According to DFT-r2SCAN, BaPt2 [Fd-3m] has a reflectance trough wavelength of 420 nm and a reflectance at the dip of 36 %.
At the DFT-r2SCAN level, HfIr₁₂Sc₃ [P4/mmm, tetragonal] shows a reflectance trough wavelength of 440 nm and a reflectance at the dip of 42 %.
According to DFT-r2SCAN, Cu₂In₂La [I4/mmm, tetragonal] has a reflectance trough wavelength of 410 nm and a reflectance at the dip of 41 %.
According to DFT-r2SCAN, NbTa₆ [R3̄, rhombohedral] has a reflectance trough wavelength of 560 nm and a reflectance at the dip of 37 %.
According to DFT-r2SCAN, Tb₂Tl [Pmmn, orthorhombic] has a reflectance trough wavelength of 410 nm and a reflectance at the dip of 40 %.
At the r2SCAN+rVV10 level, AsCa₂ [Fm3̄m, cubic] shows a reflectance trough wavelength of 550 nm and a reflectance at the dip of 18 %.
At the DFT-r2SCAN level, Mg8Pt2Zn [Immm] shows a reflectance trough wavelength of 580 nm and a reflectance at the dip of 65 %.
According to DFT-r2SCAN, ScMgCu2 [Fm-3m] has a reflectance trough wavelength of 520 nm and a reflectance at the dip of 37 %.
According to DFT-r2SCAN, Sr2Pd4InAs3 [P-4m2] has a reflectance trough wavelength of 440 nm and a reflectance at the dip of 22 %.
According to DFT-r2SCAN, AuCaInMg [C2/m, monoclinic] has a reflectance trough wavelength of 660 nm and a reflectance at the dip of 57 %.
According to DFT-r2SCAN, As₂RhTi₆ [P6̄2m, hexagonal] has a reflectance trough wavelength of 430 nm and a reflectance at the dip of 49 %.
According to DFT-r2SCAN, AuScZn₁₁ [C2/m, monoclinic] has a reflectance trough wavelength of 540 nm and a reflectance at the dip of 58 %.